First-principles data

At the DFT-HSE06 level, S-substitutional Co in freestanding ML 2H-WS2 (remark: may be a broken-symmetry spin state; such sites, shapes and spins missed their lab check) shows a total magnetic moment (spin only) in charge state 0 of 1 Bohr magnetons.